Simulation summary

Formula & Case & Method & Remark & Result \\
\hline
am-HfO2 with a surface OH concentration of 6.7 per nm² & N atom (bonded to H, and to O and 2 Hf of the surface) of intact adsorbed NH, coverage 0.84 × 10¹⁴ cm⁻² & r2SCAN ΔSCF on r2SCAN+rVV10 geometries & not checked against measurements; one small patch, and a learned potential made the glass; a bond of the surface opens & N 1s binding energy shift relative to N bonded to 3 H in gas-phase NH3 -2.14 eV; initial-state part of BE(N 1s) − BE(1s of N bonded to 3 H in NH3 gas) 0.97 eV; N 1s BE shift due to final-state effects, referenced to N with 3 bonded H neighbors in NH3 vapor -3.11 eV \\
SiO2 on Si3N4 & N atom (bonded to 1 B at 1.49 Å and 2 Si at 1.77 Å; bonded to the added B; 5.2 Å into the amorphous Si3N4 from the interface) at a Si dangling bond (backed by three N) with B in place of the Si (charge -2; 6.6 Å into the amorphous Si3N4 from the interface) in a stack & PBEsol ΔSCF on HSE06 geometries & atoms' shifts narrowly missed their lab check; one small model of the interface; its carriers may lie in a trap of the stack's own & N 1s binding energy shift relative to the average inside the defect-free amorphous Si3N4 -0.82 eV; initial-state term of the N 1s XPS chemical shift, measured from the mean peak position within the amorphous Si3N4 layer of the model without the defect -0.80 eV; final-state contribution to the N 1s core-level shift relative to the mean line inside defect-free amorphous Si3N4 -0.02 eV \\